DFT results

Calculations on one extra La atom in porous carbon-doped silicon oxide (SiCOH) with two methyl groups for each three Si (q = +2 e, Fermi level in mid-gap, arithmetic mean over the global-minimum sites of the cells) with DD-PBE0 on r2SCAN geometries (remark: not checked against measurements; the glass is a bond-switching model) yield a solution energy (against a free La atom) of -4.69 eV.
With RPBE on rescaled r2SCAN geometries, we obtain for an interstitial phosphorus atom in zirconium mononitride (ZrN) [Fm-3m] (minimum-energy P_N kick-out configuration, P adjacent to 1 N, N host atoms displaced from lattice sites, P from P2 gas) (remark: not checked against measurements) a solution energy (without zero-point energy) of 4.85 eV and a solution energy (with zero-point energy from r2SCAN) of 4.91 eV.
With RPBE on r2SCAN geometries, we obtain for iridium on the boron site in zirconium boride (ZrB<sub>2</sub>) [P6/mmm] (chemical potentials bounded by the elemental phases or spontaneous vacancy formation, competing compounds not considered) (remark: not checked against measurements; may not be converged with the cell's size) a solution energy (Zr-rich, Ir from bulk Ir) of 2.87 eV and a solution energy (B-rich, Ir from bulk Ir) of 4.36 eV.
Calculations on an interstitial rhenium atom in titanium disilicide (TiSi<sub>2</sub>) [Cmcm] with optB86b-vdW on r2SCAN geometries (remark: not checked against measurements) yield a solution energy (against bulk Re) of 2.73 eV.
With RPBE on r2SCAN geometries, we obtain for Ir on N's site in Ta2N [P-31m] (the lowest of the inequivalent sites, rich limits set by the pure elements or spontaneous vacancies, ignoring other compounds) (remark: not checked against measurements) a solution energy (Ta-rich, Ir from bulk Ir) of 3.94 eV and a solution energy (N-rich, Ir from bulk Ir) of 6.29 eV.
Calculations on substitutional rhodium in tantalum metal (Ta) [P4<sub>2</sub>/mnm] (energetically preferred site among the inequivalent ones) with optB86b-vdW on r2SCAN geometries (remark: not checked against measurements) yield a solution energy (against bulk Rh) of -1.36 eV.
Calculations on Ir interstitial in a-Ta<sub>3</sub>N<sub>5</sub> (q = -1 e, Fermi level in mid-gap, arithmetic mean over the global-minimum sites of the cells) with r2SCAN (remark: not checked against measurements; a learned potential made the glass; charge or spin leaves the guest in some cells) yield a solution energy (against bulk Ir) of 1.37 eV and a solution energy (against a free Ir atom) of -5.73 eV.
With optB86b-vdW on r2SCAN geometries, we obtain for aluminum on the silicon site in dipalladium silicide (Pd<sub>2</sub>Si) [P-62m] (energetically preferred site among the inequivalent ones) (remark: not checked against measurements) a solution energy (against bulk Al and bulk Si) of -0.45 eV.